Computed values

Q: What does DFT (r2SCAN) give for rhombohedral Sn7Co14Zr13Te6 [R3, rhombohedral]?
A: The formation energy per atom is -0.6 eV per atom.

Task: estimate the DFT (r2SCAN) result for K5Sc3Mo2S10 [C2/m].
Answer: formation energy per atom -1.6 eV per atom

Task: estimate the r2SCAN+rVV10 result for trigonal DyLiS2 [P-3m1, trigonal].
Answer: formation energy per atom -2.1 eV per atom

Q: What does DFT (r2SCAN) give for TiWO4 [C2/m]?
A: The formation energy per atom is -2.7 eV per atom.

Q: What does DFT (r2SCAN) give for orthorhombic Ta4SrO11 [Cmmm, orthorhombic]?
A: The formation energy per atom is -3.2 eV per atom.

Q: What does DFT (r2SCAN) give for tetragonal Cd2Tl2Cs3F13 [I4/mmm, tetragonal]?
A: The formation energy per atom is -2.5 eV per atom.

Task: estimate the DFT (r2SCAN) result for KMo3S3 [P63/m].
Answer: formation energy per atom -0.9 eV per atom

Q: What does DFT (r2SCAN) give for CaCrF5 [C2/c]?
A: The formation energy per atom is -3.6 eV per atom.